Calculated properties

amorphous HfO2 with 6.7 F atoms/nm², C atom (bonded to H and 2 C; one of 3 alike) of intact adsorbed pyridine, adsorbed at an areal density of 0.84/nm²
functional: HSE06 ΔSCF on r2SCAN+rVV10 geometries
remark: not checked against measurements; one small patch, and a learned potential made the glass; the surface is metastable, as it has a lower form
C 1s core-electron binding-energy shift relative to C bonded to H and 2 C in pyridine vapor, mean over 3 such atoms: 0.12 eV

Ca-Ge codoped zincblende GaN with 4.17% and 4.17% of the cations replaced, respectively, fully relaxed, single Ga44Ca2Ge2N48 SQS
functional: HSE06 on r2SCAN+rVV10 geometries
remark: this method missed its lab check
theoretical band gap E_g (counting any defect levels): 2.48 eV

clean Cu(110) + 11.2 Cl/nm², recoil ejection of Cl from the surface, Cl recoil perpendicular to and away from the surface, outermost site, 2 Cl–Cu surface bonds, cell area 0.72 nm², 0 K
functional: r2SCAN molecular dynamics
remark: not checked against measurements
outward E_kin of Cl after escape (estimate for 4.817 eV recoil): 0.37 eV
outward E_kin of Cl after escape (estimate for 5.228 eV recoil): 1.00 eV

reaction Co(tmeda)Cl2* → Co(CH3N(CH2)CH2CH2N(CH3)CH3)Cl2* + H* on Co/Si-terminated CoSi(100) precovered with 2.6 N(CH3)2 per nm², 1.56 nm² cell, tmeda: tetramethylethylenediamine
functional: RPBE//rev-vdW-DF2
remark: the barrier may be far too high, as the path may not begin at the reactant's lowest pose; any barrier to entering the layer is left out
energy of the activated complex relative to the reactant in the gas phase: 2.94 eV

Si(C6H5)(OH)2-OSiH3 + HF + H3O⁺ Si-O bond-cleavage step in water, on a cluster model of a low-κ film or silane monolayer, extra explicit H2O: 3, etchant: 1 mol/L, preassociated, mechanism: associative, path: alternative to lowest found
functional: ωB97M-V/SMD//B3LYP-D4
remark: this method missed its lab check
Gibbs free energy of activation ΔG‡ at 25 °C for the greatest climb from the reactants or any previously reached minimum: 62.5 kJ/mol

clean GaAs(110), surface Ga atom (bonded to 3 As, and to Cl of the adsorbate; 0.3 Å below the adsorbate-free surface's top heavy atom) beside the adsorbed product of the step TiCl4 → TiCl3* + Cl*, adsorbed at an areal density of 0.74/nm²
functional: HSE06 ΔSCF on r2SCAN+rVV10 geometries
remark: its lab check passed, but had no case like this; the product may have lower forms
gallium 2p3/2 core-electron binding energy shift (ΔCEBE) from the same level in the substrate: 0.15 eV

reaction Cu(dmap)2* → Cu(dmap)* + dmap* on Al-terminated θ-CuAl2(001) precovered with 21.9 Cu per nm², 1.83 nm² cell, dmap: 1-dimethylamino-2-propoxide
functional: harmonic transition-state theory on rev-vdW-DF2
remark: this method missed its lab check on clean surfaces' barriers; the surface itself rearranges; a bond is so stretched that an adsorbate may be little more than its pieces; the layer has a lower arrangement that the search missed; the saddle has no imaginary mode on a rigid slab; the layer rearranges into a lower form than its reference; the layer is metastable; may be too fast, as any rise to the separated fragments isn't counted
log10 k_fwd (s⁻¹) at 200 °C: 9.2
log10 k_fwd (s⁻¹) at 300 °C: 9.7
log10 k_fwd (s⁻¹) at 400 °C: 10.1

a-Ga-Zn-O (cation ratio Ga:Zn = 1:2), O atom (bonded to 1 Ga and 2 Zn; 3.82 Å from the defect) at an O vacancy (charge +2; the missing O was bonded to 1 Ga and 3 Zn; nearest metals Zn at 2.3 Å, Zn at 2.4 Å, Zn at 2.7 Å, Ga at 3.0 Å and Ga at 3.5 Å)
functional: LAK on r2SCAN geometries
remark: such values missed their lab check; a learned potential made the glass
¹⁷O quadrupolar coupling constant C_Q: 5.14 MHz

amorphous oxide with a metal composition of In:Ga:Zn = 3:2:1, H atom (of a hydroxyl; nearest O at 0.965 and 2.20 Å; its O has Zn at 2.01 Å (which has 5 O), Zn at 2.09 Å (6 O), Zn at 2.40 Å (6 O)) at interstitial H (charge -1; as a hydroxyl; nearest metals Zn at 2.4 Å, Zn at 2.6 Å, Ga at 2.7 Å, In at 2.7 Å and In at 3.0 Å)
functional: HSE06 on r2SCAN geometries
remark: such values missed their lab check, which had only other elements; a learned potential made the glass; metals trap two of the electrons, and in HSE06 such forms are almost never as stable as charge +1; includes a lasting rearrangement of the glass
²H quadrupole coupling constant C_Q: 0.299 MHz
quadrupolar asymmetry parameter η_Q: 0.04

gaseous CF2CFCF2, name: pentafluoroallyl radical
functional: G0W0@ωB97X-D3(BJ)//ωB97X-D3(BJ)
remark: not checked against measurements
binding energy of occupied level 19 counted down from the HOMO, degenerate levels counted once: 24.3 eV
binding energy of occupied level 20 counted down from the HOMO, degenerate levels counted once: 26.8 eV
binding energy of occupied level 21 counted down from the HOMO, degenerate levels counted once: 39.0 eV
binding energy of occupied level 22 counted down from the HOMO, degenerate levels counted once: 40.6 eV

TaN (space group P-6m2), freestanding 1.3-nm-thick (0001)-oriented thin film, 9-atomic-layer slab, Ta termination on both surfaces, ordered O overlayer adsorbed on the upper one at a coverage of 6.7 atoms/nm²
functional: PBEsol on rescaled r2SCAN geometries
remark: this method missed its lab check on elements' work functions
mean work function φ (upper and lower surfaces): 5.23 eV

transition state of the gas-phase ligand exchange AlH(CH3)2 + Si(CH3)3(N(CH3)2) → AlH(N(CH3)2)(CH3) + Si(CH3)4, singlet-state reaction
functional: ωB97X-D3(BJ)
incipient Si–C bond distance: 2.26 Å
Si–C Mayer bond order (forming bond): 0.53

Al6Re (space group Cmcm), off-center Cl on Al's site, the 8f Al site
functional: PBEsol + defect scattering theory
remark: not checked against measurements; only the initial slope, as a whole at.% may add far less; only metastable, as the same atoms are lower as a pair
average residual resistivity per at.% over crystal directions, dilute limit: 85.5 μΩ cm per at.%

C on O's site with added F near the interface of amorphous HfO2 on amorphous InGaZnO4, 3.1 Å into the amorphous InGaZnO4 from interface 1
functional: r²SCAN
remark: one site in one model; shallow levels aren't counted; includes a wider rearrangement of the stack
stable charge state across the a-InGaZnO4 band gap: 5 e

one Br atom on free-standing monolayer 1H-WSe2 with a double Se vacancy spanning both faces at minimum separation, saddle-point configuration for penetration
functional: r2SCAN+rVV10
remark: bonds of the sheet break open; new bonds form within the sheet; an electronic state is unsure; within the noise
partial-Hessian harmonic wavenumber of the guest, 3rd highest mode, imaginary reported as negative: -62 cm⁻¹

interfacial In dangling bond backed by two As and one O, with F added, in Al2O3 on In-terminated InAs(001), bottom cation-terminated (001) InAs/Al2O3 interface #2, site 0.5 Å into InAs
functional: HISS
remark: one site in one model; a nearby site is lower; a lower state of another sort isn't counted; the site was built around H, so may be tight; a lower structure may be missing; the passivant also bonds to other atoms; includes a wider rearrangement of the stack; not checked against measurements
binding energy relative to an isolated F atom (positive if bound) with the Fermi level at the valence band maximum of InAs: 3.93 eV
F binding energy relative to the gas-phase atom (positive when bound, E_F midway between the VBM and CBM of InAs): 4.21 eV
binding energy with respect to free atomic fluorine for a Fermi level at the InAs conduction-band edge (positive means favourable): 4.48 eV

amorphous In-Ga-Zn oxide (In:Ga:Zn = 1:2:1), O atom (bonded to 2 Ga and 1 Zn; 3.82 Å from the defect) at an O vacancy with two H 2.2 and 4.7 Å away (charge +2; as one H on metal and a hydroxyl; the missing O was bonded to 2 In, 1 Ga and 1 Zn; the metals nearest to the vacant site are Zn at 2.0 Å, Ga at 2.1 Å, In at 2.5 Å, In at 2.9 Å and Ga at 3.2 Å)
functional: r²SCAN
remark: such values missed their lab check; a learned potential made the glass
¹⁷O quadrupolar coupling constant C_Q: 5.06 MHz
quadrupolar asymmetry parameter η_Q: 0.53

gas-phase oxidative addition TaHCp2 + N2H4 → TaH(NH2)2Cp2
functional: ωB97X-D3(BJ)
TS entropy for step 2 of 2 at 298 K and 1 bar relative to the separated reactants, triplet path: -158.8 J/(mol K)
change in zero-point energy from the separated reactants to the transition state of step 2 in the 2-step triplet path: -10.4 kJ/mol

cubic CaF2, F-Na pair (F_i–Na_Ca), energetically preferred configuration in each charge state
functional: HSE06
remark: the supercell may bias an open shell's anisotropy; not checked against measurements
ε(+1/0) − E_VBM at ΔV/V = -1.5% (hydrostatic): 0.811 eV
ε(+1/0) − E_VBM at ΔV/V = +1.5% (hydrostatic): 0.849 eV
charge transition level ε(+1/0) relative to the VBM at -2% biaxial strain in the (001) plane, most favorable defect orientation: 0.750 eV
charge transition level ε(+1/0) relative to the VBM at +2% biaxial strain in the (001) plane, most favorable defect orientation: 0.822 eV
Fermi level above E_V at which the stable charge state changes between +1 and 0, for the lowest-energy defect orientation at -1% strain under uniaxial stress along [110]: 0.825 eV
Fermi level above E_V at which the stable charge state changes between +1 and 0, for the lowest-energy defect orientation at +1% strain under uniaxial stress along [110]: 0.826 eV

gaseous NbO(NH2)3, name: triamidooxoniobium
functional: binary-encounter-Bethe (BEB) theory on G0W0 levels//ωB97X-D3(BJ)
remark: not checked against measurements; a structure keeps a stray imaginary mode
Maxwellian electron-impact ionization rate coefficient at T_e = 2 eV: 4.6e-16 m³/s
Maxwellian electron-impact ionization rate coefficient at T_e = 3 eV: 3.5e-15 m³/s
Maxwellian electron-impact ionization rate coefficient at T_e = 5 eV: 2.2e-14 m³/s
Maxwellian electron-impact ionization rate coefficient at T_e = 10 eV: 1.1e-13 m³/s

MgO (space group Fm-3m), Os on Mg's site, net spin 0 μB at charge 0 and 1 μB at charge -1
functional: r²SCAN
ΔQ in the one-dimensional configuration coordinate diagram (0/-1): 2.07 amu^½ Å
peak atomic displacement for the 0/-1 charge-state pair: 0.26 Å

a-In-Zn-O (cation ratio In:Zn = 1:2), O atom (of a hydroxyl; neighbours In at 2.12 Å (which has 6 O), In at 2.14 Å (6 O); H at 0.978 Å; 0.98 Å from the defect) at interstitial H (charge +1; as a hydroxyl; nearest metals Zn at 2.3 Å, In at 2.5 Å, In at 2.6 Å, In at 2.8 Å and In at 2.9 Å)
functional: LAK on r2SCAN geometries
remark: such values missed their lab check; a learned potential made the glass; the sign means little, as η is near 1
¹⁷O quadrupolar coupling constant C_Q: -5.30 MHz
quadrupolar asymmetry parameter η_Q: 0.94

Al(111) clean surface, reaction SiH3(NiPr2) → SiH3* + NiPr2* (dissociative adsorption), surface cell area 1.10 nm²
functional: rev-vdW-DF2//r2SCAN+rVV10
remark: not checked against measurements
energy of adsorption before reaction, with negative values for bound states: -0.54 eV
reaction energy from separated reactants to product: 0.13 eV
ΔE_rxn from the separated reactants to the product, at the most favourable site found: -0.58 eV

hafnon (HfSiO4), Mn substitutional on Hf (Mn_Hf), total magnetic moment 4 μB for q = -1 and 5 μB for q = -2
functional: HISS
remark: this method missed its lab check
charge-state transition level (−1/−2) referenced to the VBM: 3.32 eV
charge-state transition level (−1/−2) under the CBM: 4.89 eV

Sc_Ir in the first atomic plane of stepped Ir(211)
functional: BEEF-vdW on rescaled rev-vdW-DF2 geometries
remark: the same calculation in rev-vdW-DF2 missed its lab check on pure metals; run without spin, though it may be magnetic
substitution energy of Sc for Ir relative to bulk Sc and bulk Ir: -3.01 eV
energy of segregation from the corresponding site 4.6 Å deep to this site (negative if favorable): -1.08 eV

gas-phase dissociation Hnacnac → CH3NC(CH3)CHCCH3 + NHMe, parent molecule: N,N'-dimethyl-2,4-pentanediimine (enamine)
functional: CCSD(T)//ωB97X-D3(BJ)
remark: not checked against measurements
0 K bond dissociation energy: 4.39 eV

ordered Hf0.5Zr0.5O2 (space group Pc), Y substitutional on Hf (Y_Hf), polar orthorhombic phase, Hf and Zr in alternate (001) planes, charge +1, spin 1, about C1 symmetry, nucleus: O with 2 Zr at 2.06 to 2.36 Å, 1 Hf at 2.17 Å and 1 O at 2.29 Å, 2.8 Å from the atom with the most spin
functional: DD-PBE0 on HSE06 geometries
remark: a lower, rearranged state exists; the defect's images may have set the spin's place
isotropic ¹⁷O hyperfine constant A_iso: -22.1 MHz
axial component of the ¹⁷O hyperfine tensor, (A∥ − A_iso)/2: -32.6 MHz
¹⁷O nuclear quadrupole coupling e²Qq/h: -6.83 MHz
atomic spin population (Voronoi partitioning): 0.406 electrons

InGaZnO4 (space group P2/m), Si on Ga's site next to a vacancy of Ga, with its cations ordered, net spin 1 μB at charge +1 and 0 μB at charge 0
functional: DD-r2SCAN + one-dimensional multiphonon theory with HSE06 coupling
remark: one charge is never the lowest (negative U); from an extrapolated curve; such values missed their lab check badly, and real capture can be far faster
direct NMP hole capture cross section, 300 K, charge state 0: 2e-16 cm²

P63mc GaN containing 1.2×10²¹ cm⁻³ of Hf_Ga substitutional defects (2.78% of Ga sites), without spin-orbit coupling, periodic arrangement of neutral dopant atoms, undoped bulk r2SCAN cell dimensions
functional: LAK on r2SCAN geometries
remark: the same calculation in HSE06 missed its lab check
shift of the absorption onset to higher energy on filling the rigid bands of the undoped host with as many electrons: 1.488 eV
rigid-band conductivity effective mass of the pure host at the same free-electron density: 0.460 m_0
unscreened plasmon energy of the undoped host at matched electron density in the rigid-band approximation (RBA): 1.91 eV

the gas-phase oxidative addition Rh(C2H4)(acac) + HF → RhH(C2H4)(acac)F, acac: acetylacetonate
functional: transition-state theory with Eckart tunneling on PBE0-D3(BJ)//ωB97X-D3(BJ)
remark: the same calculation in ωB97M-V missed its lab check on rates; may be far slower at low pressure
log10 rate constant (cm3 molecule-1 s-1, 100 °C, high-P limit): -14.7
log10 rate constant (cm3 molecule-1 s-1, 200 °C, high-P limit): -14.4
log10 rate constant (cm3 molecule-1 s-1, 300 °C, high-P limit): -14.2
log10 rate constant (cm3 molecule-1 s-1, 400 °C, high-P limit): -14.0

gaseous Co(SiH3)(CO)4, name: tetracarbonyl(silyl)cobalt
functional: G0W0@ωB97X-D3(BJ)//ωB97X-D3(BJ)
remark: not checked against measurements
binding energy of occupied level 1 counted down from the HOMO, degenerate levels counted once: 8.7 eV
binding energy of occupied level 2 counted down from the HOMO, degenerate levels counted once: 10.0 eV
binding energy of occupied level 3 counted down from the HOMO, degenerate levels counted once: 10.0 eV
binding energy of occupied level 4 counted down from the HOMO, degenerate levels counted once: 12.4 eV
binding energy of occupied level 5 counted down from the HOMO, degenerate levels counted once: 15.4 eV
binding energy of occupied level 6 counted down from the HOMO, degenerate levels counted once: 15.9 eV

4H-SiC(0001) with one OH on each top Si atom, reaction O-H* + WF6 → O-WF5* + HF (first ligand exchange), surface cell area 0.98 nm²
functional: transition-state theory on RPBE//r2SCAN+rVV10
remark: r2SCAN+rVV10 missed its lab check on barriers; a lower path may exist; on the hexagonally stacked one of this polytype's two terraces
log10(rate/s⁻¹) per free site from the gas at 1 Torr, 100 °C: -27.3
log10(rate/s⁻¹) per free site from the gas at 1 Torr, 200 °C: -21.6
log10(rate/s⁻¹) per free site from the gas at 1 Torr, 300 °C: -17.8
log10(rate/s⁻¹) per free site from the gas at 1 Torr, 400 °C: -15.2